Q: What does EAM (force field) give for Cu7Co [Pmmm]?
A: The B_0 is 134 GPa.

Task: estimate the MACE-MPA-0 (machine-learned potential) result for Ta2VN3 [P3].
Answer: B_0 283 GPa

Q: What does PET-MAD-S 1.6 (machine-learned potential) give for NaPb3 [Pm-3m]?
A: The B_0 is 33 GPa.

Task: estimate the r2SCAN meta-GGA result for rock-salt TiN [Fm-3m].
Answer: B_0 295 GPa
Measurements on TiN (Fm-3m) find a bulk modulus of 292 GPa.

Task: estimate the PET-OMat-S (machine-learned potential) result for Ca2ZnBi2 [Ibam].
Answer: B_0 34 GPa

Task: estimate the GFN1-xTB (tight binding) result for SnSi7 [Amm2].
Answer: B_0 80 GPa

Q: What does DFT (PBEsol) give for GaAlN2 [P4/mmm]?
A: The B_0 is 249 GPa.

Q: What does SevenNet-0 (machine-learned potential) give for YTaO4 [Cmmm]?
A: The B_0 is 164 GPa.

Q: What does CHGNet 0.3.0 (machine-learned potential) give for Zr3WO8 [P1]?
A: The B_0 is 165 GPa.

Q: What does PET-OMAD-S (machine-learned potential) give for Se2MoO9 [Cmmm]?
A: The B_0 is 140 GPa.

Q: What does PET-OMat-S (machine-learned potential) give for PtPdIr2Si4 [Pm]?
A: The B_0 is 186 GPa.

Q: What does PET-OMAD-S (machine-learned potential) give for NbSi3C4 [P3m1]?
A: The B_0 is 204 GPa.

Q: What does MACE-MPA-0 (machine-learned potential) give for PbSi6C7 [R3m]?
A: The B_0 is 208 GPa.

Task: estimate the SevenNet-0 (machine-learned potential) result for MnCu2 [Pnma] (remark: doubtful: it relaxed to a cell whose proportions differ from the given one's by over 8%).
Answer: B_0 82 GPa

Task: estimate the MACE-MPA-0 (machine-learned potential) result for Cr2PAs [Pmn21].
Answer: B_0 129 GPa

Q: What does MACE-MPA-0 (machine-learned potential) give for Ni3Ag [Cmmm]?
A: The B_0 is 160 GPa.

Task: estimate the DFT (PBE) result for CdS [P63mc] (at the lattice parameters of CdSe).
Answer: B_0 27 GPa
As measured, unstrained CdS (greenockite, P63mc) has a bulk modulus of 62.7 GPa (single crystal, 298 K, adiabatic).

Task: estimate the SevenNet-0 (machine-learned potential) result for BaSrIn2O5 [Cc].
Answer: B_0 96 GPa

Q: What does DFT (PBEsol) give for Sn3SiC4 [P-43m]?
A: The B_0 is 154 GPa.

Task: estimate the rigid-ion Morse (force field) result for NiZnO2 [P-4m2] (remark: not the ground state; doubtful: it relaxed to a cell whose proportions differ from the given one's by over 8%).
Answer: B_0 148 GPa

Task: estimate the revPBE result for cubic Laves phase HfZn2.
Answer: B_0 105 GPa

Task: estimate the DFT (PBEsol) result for LiZnPSe4 [I-4].
Answer: B_0 26 GPa

Task: estimate the MACE-MPA-0 (machine-learned potential) result for Zn2SeTe [P2].
Answer: B_0 58 GPa

Task: estimate the SevenNet-l3i5+D3(BJ) (machine-learned potential) result for ScLaBiFeO6 [R3].
Answer: B_0 73 GPa

Q: What does DFT (PBEsol) give for AuCu3-type YIn3 [Pm-3m]?
A: The B_0 is 63 GPa.

Task: estimate the DFT (PBE) result for KBa4Bi3O [I4/mcm] (at the lattice parameters of KBa4Sb3O).
Answer: B_0 29 GPa

Task: estimate the PET-OMat-S (machine-learned potential) result for hexagonal FeSe [P63/mmc].
Answer: B_0 103 GPa
Experiment gives FeSe (P4/nmm) a bulk modulus of 31 GPa (high-resolution neutron powder diffraction).

Q: What does PET-OMat-S (machine-learned potential) give for Hf2Ge2PI [P4mm] (at the lattice parameters of Hf2Si2PI)?
A: The B_0 is 94 GPa.

Task: estimate the MACE-MPA-0 (machine-learned potential) result for Co3Fe2Ni [Pmm2].
Answer: B_0 163 GPa

Task: estimate the PET-MAD-S 1.6 (machine-learned potential) result for CuAu-type CuInSe2 (at 2 gigapascals).
Answer: B_0 68 GPa
When CuInSe2 (chalcopyrite, I-42d) at ambient pressure is measured, the bulk modulus is 48 GPa.

Task: estimate the SevenNet-0 (machine-learned potential) result for Al2SbAs [P-4m2].
Answer: B_0 56 GPa

Task: estimate the MACE-MPA-0 (machine-learned potential) result for Mg2SnSiAs4 [C2].
Answer: B_0 61 GPa